Q: What does vdW-DF2 give for the (110) surface plane of tetragonal C1 O1 Ti2 (I4₁/amd, tetragonal) (4.5 Å thick layer)?
A: The WF is 3.31 eV.

Task: estimate the r2SCAN result for the (110) surface plane of tetragonal Ag4 Au4 Sn1 (I4/mmm, tetragonal) (18.9 Å thick layer).
Answer: average nearest-neighbor distance 2.872 Å, slab thickness d between the centres of the outermost atoms 16.99 Å and separation of the closest pair of atoms 2.830 Å